monoclinic Ru3Ca2O8 in C2/m by DFT (r2SCAN) -> energy of formation -1.8 eV/atom
klockmannite copper(II) selenide in P63/mmc by DFT (r2SCAN) -> reflectance (450 nm) 21 %, reflectance (550 nm) 34 %, reflectance (633 nm) 27 %, reflectance (650 nm) 25 %
cubic Fe8La21C12Sb7 in Fm-3m by DFT (r2SCAN) -> mean Bader basin volume (La) 25.7 Å³, mean Bader basin volume (Fe) 13.7 Å³, mean Bader basin volume (C) 15.1 Å³, mean Bader basin volume (Sb) 42.6 Å³
rhombohedral Al3FeSc2 in R-3m by DFT (r2SCAN) -> field gradient Vzz (Al) -1.78 ×10²¹ V/m², field gradient's asymmetry (Al) 0.09, quadrupole coupling size (Al) 6.31 MHz, highest NQR line (Al) 1.89 MHz